- FeAs2, (100)-oriented slab, around 10 angstroms thick, outermost arsenic swapped out for bismuth: r2SCAN (remark: doubtful) work function 4.24 eV
- orthorhombic PtSi (Pnma), (001) slab, d_slab = 5.9 Å: PBEsol work function 4.74 eV; vs measured: PtSi (Pnma): work function 5.4 eV (approximate mid-value of reported values)
- Al3Cu2Ir (Cmmm), (010) slab, d_slab = 6.3 Å: PBEsol work function 4.77 eV
- AlSb, (110) film, about 8 Å thick, with Bi for the outermost Sb: HSE06 (remark: doubtful: this k-mesh is coarse for a metal) work function 4.64 eV
- MoWNb (Cmcm), (001) slab, d_slab = 6.8 Å: PBE work function 4.62 eV
- HfSeTe, 2D form: LDA (remark: doubtful) work function 5.06 eV
- D023 ZrAl3 (I4/mmm), (100) surface, 6.0 Å film: r2SCAN work function 4.39 eV; vs measured: ZrAl3 (phase not stated): work function 3.31 eV (1400 K, approximate)
- WC-type NbN, (11-20) slab, d_slab = 10.3 Å: PBE work function 3.62 eV; vs measured: NbN (phase not stated): work function 3.92 eV